First-principles data

F7 Mn2 (C2/m, no. 12)
functional: r2SCAN+U shifted to the HSE06 gap
zero-frequency electronic refractive index: 1.71
high-frequency dielectric constant: 2.91
589 nm refractive index: 1.84
long-wavelength refractive-index anisotropy: 0.034
refractive-index anisotropy at 589 nm: 0.162
absorption threshold for vertical transitions at α = 1 μm⁻¹: 2.16 eV

Cl8 Fe2 Mn1 Tl1 (P1, no. 1)
functional: r2SCAN+U+rVV10
DOS effective mass m_d* of the conduction band: 9.2 m0
N_c at room temperature: 7e+20 cm⁻³
splitting between the lowest CB and the next like-spin CB: 0.06 eV
spin splitting between the conduction band edges: 2.71 eV
hole effective mass: 12 m0
valence-band density-of-states effective mass: 6.9 m0

Mg1 Se4 Sn2 Sr1 (P2/m, no. 10)
functional: r2SCAN+rVV10
DOS effective mass m_d* of the conduction band: 0.35 m0
N_c at room temperature: 5.2e+18 cm⁻³
energy of the next conduction band above the lowest one: 1.11 eV
hole effective mass: 0.29 m0
valence-band density-of-states effective mass: 0.28 m0
effective density of states at the valence band edge at room temperature: 3.7e+18 cm⁻³

Ir1 Mo4 Ta5 (P4/mmm, no. 123)
functional: DFT (r2SCAN)
average net Bader charge per Ta atom: 0.76 e
average net Bader charge per Mo atom: -0.56 e
average net Bader charge per Ir atom: -1.58 e

NiRh4IrGa2 (P4/mmm)
functional: DFT (r2SCAN)
average volume per atom: 13.4 Å³/atom

Cs2NpTa3O12 (R-3m)
functional: r2SCAN shifted to the HSE06 gap
calculated blueshift of the absorption onset from the bandgap: 0.84 eV
absorption threshold for vertical transitions at α = 10 μm⁻¹: 3.78 eV
absorption coefficient at 589 nm from direct transitions: 0.00 per μm
η_max of an ideal 0.5 μm thick solar cell (direct transitions only): 2.2 %

Au1 Cu4 Ga1 (Pmmn, no. 59)
functional: DFT (r2SCAN)
principal component of the electric field gradient at the gallium site: -1.45 ×10²¹ V/m²
asymmetry parameter η of the Ga EFG tensor: 0.58
absolute value of the nuclear quadrupole coupling constant of gallium: 6.02 MHz
highest ν_NQR(Ga): 3.17 MHz

Al1 Ga1 Ni1 Pd1 (F4̄3m, no. 216)
functional: DFT (r2SCAN)
ΔE_f: -0.57 eV per atom